formula & case & theory & remark & solute segregation energy from its most stable site in bulk Ir to the most favourable segregation site (negative for exothermic segregation) [eV] \\
\hline
B-doped Σ7 (321)[-111] symmetric tilt grain boundary of fcc Ir & solute coverage 1.21 atoms/nm² & RPBE & the same calculation in r2SCAN missed its lab check & -1.49 \\